Calculated properties

| Crystal | System | Method | Remark | Result |
|---|---|---|---|---|
| an adlayer of CH3C on Mo(110) | 1.12 nm² cell | optB88-vdW//rev-vdW-DF2 | - | ΔE_f per adsorbate at 0.9 nm^-2 vs. CH₄(g) and H₂(g), mean 0.74 eV; ΔE_f per adsorbate at 1.8 nm^-2 vs. CH₄(g) and H₂(g), mean 0.72 eV; ΔE_f per adsorbate at 3.6 nm^-2 vs. CH₄(g) and H₂(g), mean 0.71 eV; ΔE_f per adsorbate at 5.3 nm^-2 vs. CH₄(g) and H₂(g), mean 0.83 eV; ΔE_f per adsorbate at 7.1 nm^-2 vs. CH₄(g) and H₂(g), mean 0.90 eV; ΔE_f per adsorbate at 8.0 nm^-2 vs. CH₄(g) and H₂(g), mean 1.03 eV |
| O/C54-TiSi₂(131) (atomic adlayer, Si/Ti-terminated surface, a < b < c) | cell cross-section 1.11 nm^2 | r²SCAN+rVV10//rev-vdW-DF2 | not checked against measurements; the surface itself rearranges; at best metastable in rev-vdW-DF2; may be far too high, as forms that rebuild the surface were set aside | mean reaction energy per adsorbate for forming the adlayer from O₂(g), at 16.3 nm⁻² -4.02 eV |